Simulation summary

Within r2SCAN, AgAlSi2As4 [I-42m] is found to have a shear modulus of 39 GPa and a Young's modulus of 99 GPa.
Within AMSET without the carriers' screening of phonons (r2SCAN's bands fitted to HSE06's, with spin-orbit coupling), Ru2TiSi [Fm-3m] is found to have a mobility of holes at 900 K by AMSET of 96 cm²/(V s), a Seebeck coefficient with 10¹⁹ holes per cm³ at 900 K by AMSET of 348 μV/K, a mobility of holes at 900 K by AMSET along the second-best axis of 96 cm²/(V s), a rate at which polar phonons scatter holes in the pure crystal at 900 K of 54.0 per ps, a share of polar phonons in the pure crystal's scattering of holes at 900 K of 91 % and a conductivity with 10¹⁹ holes per cm³ at 900 K by AMSET of 148 S/cm.
Co2AlSi [Fm-3m] was studied in r2SCAN, where its calculated band gap equals 0.00 eV.
Sr3PbSe2S2 [P4/mmm] was studied in r2SCAN+rVV10, where its density equals 5.03 g/cm³, its energy above competing phases equals 18 meV/atom and its cohesive energy equals 4.55 eV/atom.
Within r2SCAN+U, Li4MoO5 [I4] is found to have a calculated band gap of 3.37 eV.
Within Meep, on r2SCAN+rVV10, Rh4AgP12 [Im-3] is found to have a wire grid's extinction ratio at 365 nm of 52.9 dB and a wire grid's transmittance at 365 nm of 54 %.
Within r2SCAN+rVV10, CsAg3Hg2SnAs4Te2Se10 [P1] is found to have a shear modulus of 9 GPa and a Young's modulus of 24 GPa.
Within r2SCAN, Sc2C [P-3m1] is found to have a net moment of 0.00 μB/atom.
Within HSE06, K2WO3(TeO3) [P2_13] is found to have a calculated band gap of 4.74 eV.
HgCdIn2 [P4/mmm] was studied in r2SCAN, where its energy of formation equals 0.03 eV/atom.
RuAs4 [P-1] was studied in r2SCAN, where its calculated least direct gap equals 0.87 eV and its calculated band gap with spin-orbit coupling equals 0.64 eV.
Within r2SCAN, Ti3CdC2 [P3m1] is found to have an energy of formation of -0.74 eV/atom.
MnCoB2 [Pmc2_1] was studied in r2SCAN, where its bulk modulus equals 257 GPa.
Within r2SCAN, Y2Th2N3 [R-3m] is found to have a volume of 18.4 Å³/atom.
MgTaVCoIr2Sb3 [Cm] was studied in r2SCAN, where its density equals 10.52 g/cm³, its energy above competing phases equals 29 meV/atom and its cohesive energy equals 5.03 eV/atom.
Within r2SCAN, molybdenum dichloride dioxide (MoO2Cl2) [C2/m] is found to have a volume of 22.1 Å³/atom.
Within r2SCAN+rVV10, Ge4SiS6 [Cc] is found to have a bulk modulus of 19 GPa.
Ta2V4O9 [P321] was studied in r2SCAN+U with independent particles and r2SCAN+U's gap, at long wavelengths, where its long-wave birefringence by independent particles equals 0.047 and its long-wave refractive index by independent particles equals 2.69.
MgWSiN4 [R-3] was studied in r2SCAN, where its density equals 5.32 g/cm³, its energy above competing phases equals 163 meV/atom and its cohesive energy equals 5.67 eV/atom.
Within r2SCAN+rVV10, ordered Sn3As3.5P0.5 [C2] is found to have a bulk modulus of 46 GPa.
Ba3Lu4O9 [R32] was studied in r2SCAN, where its calculated Kane energy of the transition across the least direct gap equals 1.03 eV.
Ta2V3Ge [R-3m] was studied in r2SCAN, where its calculated band gap equals 0.00 eV.
Within rev-vdW-DF2, Ge2Sb2Te3 [R-3m] is found to have a net moment of 0.00 μB/atom.
Within HSE06 with spin-orbit coupling where it matters, averaged at 300 K, over all directions, Tl2CaS2 [R-3m] is found to have a mean hole mass in HSE06 of 0.34 mₑ.
Within r2SCAN, Al2CN [P-4m2] is found to have a plasma frequency along a of 6.33 eV, a plasma frequency along b of 6.33 eV and a plasma frequency along c of 0.46 eV.
BiMgO(BO3) [Pnma] was studied in HSE06, where its volume equals 11.4 Å³/atom.
ZrTaMn2Ni4Sb4 [I-4] was studied in r2SCAN, where its density equals 8.50 g/cm³, its energy above competing phases equals 37 meV/atom, its cohesive energy equals 4.50 eV/atom and its states at Fermi level equals 0.32 per eV per atom.
FeIrSb5Te [C2/m] was studied in r2SCAN, where its volume equals 24.5 Å³/atom.
cesium dimolybdate (Cs2Mo2O7) [Cc] was studied in r2SCAN+U, where its calculated least direct gap equals 3.57 eV and its calculated band gap with spin-orbit coupling equals 3.57 eV.
Within PBE0, TlEr2W2O8(AsO4) [C2/c] (remark: 4f levels left out) is found to have a calculated least direct gap of 6.39 eV.
Within r2SCAN, ZrTaB4 [P6/mmm] is found to have an energy of formation of -0.89 eV/atom.
The (111) surface of YS2 [P4/nmm] was studied in r2SCAN+rVV10, where its surface energy equals 0.69 J/m2.